First-principles data

Q: What does DFT-PBEsol give for Nb4O5 (P42/nmc) (under biaxial strain of +2.4% in the (100) plane)?
A: The density of states N(E) averaged over approximately EF ± 0.4 eV is 0.360 states/eV per atom and the average of the two in-plane principal stresses (tension taken as positive) is 9.064 GPa.

Task: estimate the DFT-r2SCAN result for Sr3RuFe2O9 (P-3m1) (+0.5% biaxial strain in the (11-20) plane).
Answer: density of states N(E) averaged over approximately EF ± 0.4 eV 0.185 states/eV per atom, electron spin polarization in an energy window around EF 12.91 %, maximum local spin moment 3.626 μB, strain energy per atom 0.377 meV atom⁻¹ and average of the two in-plane principal stresses (tension taken as positive) 1.447 GPa

Q: What does DFT-r2SCAN give for NiRh6V5 (Immm) (-1% axial strain in the [100] direction)?
A: The density of states N(E) averaged over approximately EF ± 0.4 eV is 0.921 states/eV per atom, the strain energy per atom is 0.761 meV atom⁻¹ and the uniaxial tensile stress (negative in compression) is -1.706 GPa.

Task: estimate the DFT (LDA) result for PbSn3Pd2 (Pn-3m) (remark: doubtful).
Answer: density of states N(E) averaged over approximately EF ± 0.4 eV 0.402 states/eV per atom

Q: What does DFT-PBEsol give for Ta3HfO8 (Cmmm) (remark: doubtful: the cells may differ in a second way, such as a distortion that only some of them made, so their differences needn't come from the stated change)?
A: The density of states N(E) averaged over approximately EF ± 0.4 eV is 0.888 states/eV per atom.

Q: What does DFT-HSE06 give for Ge4P5N3 (R3)?
A: The density of states N(E) averaged over approximately EF ± 0.4 eV is 0.112 states/eV per atom.

Q: What does r²SCAN+D3(BJ) give for C12H8N2Te4 (P-1) (under an applied pressure of 1 GPa)?
A: The density of states N(E) averaged over approximately EF ± 0.4 eV is 0.082 states/eV per atom.

Task: estimate the DFT (LDA) result for Sn2Ag2Ca3As4 (P-3m1).
Answer: density of states N(E) averaged over approximately EF ± 0.4 eV 0.153 states/eV per atom

Q: What does SG4 give for AlIr2Pt3 (Cmmm)?
A: The density of states N(E) averaged over approximately EF ± 0.4 eV is 1.006 states/eV per atom.

Task: estimate the DFT (LDA) result for Au3Ni4 (I4/mmm) (ferromagnetic order).
Answer: density of states N(E) averaged over approximately EF ± 0.4 eV 1.318 states/eV per atom, electron spin polarization in an energy window around EF -46.40 % and maximum local spin moment 0.477 μB

Q: What does r²SCAN+D3(BJ) give for Ta2Ti2Se7Te (Pm)?
A: The density of states N(E) averaged over approximately EF ± 0.4 eV is 0.430 states/eV per atom.

Q: What does DFT-r2SCAN give for V4Co4Zn3Cu (I4mm)?
A: The density of states N(E) averaged over approximately EF ± 0.4 eV is 0.546 states/eV per atom.

Task: estimate the r²SCAN+D3(BJ) result for WMo2TiSe8 (P3m1) (+3.6% uniaxial strain along [11-20]).
Answer: density of states N(E) averaged over approximately EF ± 0.4 eV 0.152 states/eV per atom, strain energy per atom 12.13 meV atom⁻¹ and uniaxial tensile stress (negative in compression) 5.010 GPa

Q: What does OFR2 give for tetragonal W5Si3 (under an applied pressure of 12 GPa)?
A: The density of states N(E) averaged over approximately EF ± 0.4 eV is 0.533 states/eV per atom.

Q: What does DFT-HSE06 give for Ni6UGe6 (P6/mmm)?
A: The density of states N(E) averaged over approximately EF ± 0.4 eV is 0.235 states/eV per atom, the electron spin polarization in an energy window around EF is 14.08 % and the maximum local spin moment is 1.869 μB.

Q: What does DFT-PBEsol give for In8AlGaP6Bi4 (C2) (lattice parameters set to In8AlGaP6Sb4 values)?
A: The density of states N(E) averaged over approximately EF ± 0.4 eV is 0.089 states/eV per atom.

Q: What does DFT-HSE06 give for Al6Pt3Ni2Co (Pm)?
A: The density of states N(E) averaged over approximately EF ± 0.4 eV is 0.287 states/eV per atom.

Q: What does DFT-PBEsol give for Fe4O5 (Cmcm) (remark: not the ground state)?
A: The density of states N(E) averaged over approximately EF ± 0.4 eV is 0.748 states/eV per atom, the electron spin polarization in an energy window around EF is -65.23 % and the maximum local spin moment is 3.622 μB.

Task: estimate the DFT-PBEsol result for Pd4FeV (Cmmm) (remark: doubtful).
Answer: density of states N(E) averaged over approximately EF ± 0.4 eV 0.795 states/eV per atom and maximum local spin moment 2.755 μB

Task: estimate the DFT-PBEsol result for Sn2Co4CuMn (P4/mmm) (under biaxial strain of +0.75% in the (001) plane).
Answer: density of states N(E) averaged over approximately EF ± 0.4 eV 0.942 states/eV per atom, electron spin polarization in an energy window around EF -17.14 %, maximum local spin moment 3.051 μB, strain energy per atom 0.013 meV atom⁻¹ and average of the two in-plane principal stresses (tension taken as positive) 0.185 GPa

Task: estimate the DFT-r2SCAN result for Ba2ScSnO6 (P4/mmm) (P4/mmm order with 67% unlike pairs).
Answer: density of states N(E) averaged over approximately EF ± 0.4 eV 0.724 states/eV per atom and energy per atom referenced to the Fm-3m atomic arrangement 10.35 meV atom⁻¹

Task: estimate the DFT (LDA) result for Nb3MoCu2Al6 (P3m1).
Answer: density of states N(E) averaged over approximately EF ± 0.4 eV 0.355 states/eV per atom

Task: estimate the r²SCAN+SOC result for RhSn2 (Cmce) (+1% uniaxial strain along [100]) (remark: doubtful: the average over energy may be far from the value at the Fermi level itself, and can even change the other way).
Answer: density of states N(E) averaged over approximately EF ± 0.4 eV 0.352 states/eV per atom

Task: estimate the DFT-PBEsol result for GaSb (Pa-3) (under biaxial strain of +1.6% in the (111) plane).
Answer: density of states N(E) averaged over approximately EF ± 0.4 eV 0.212 states/eV per atom, strain energy per atom 3.855 meV atom⁻¹ and average of the two in-plane principal stresses (tension taken as positive) 1.508 GPa